HfTiSi2 [Pmn21], (100) surface, 5.5 Å film
functional: RPBE
density of states within about 0.2 eV of the Fermi level: 0.507 states/eV per atom

hcp Co [P63/mmc], (0001) surface, 7.9 Å film
functional: GGA-PBEsol
remark: doubtful
density of states within about 0.2 eV of the Fermi level: 0.748 states/eV per atom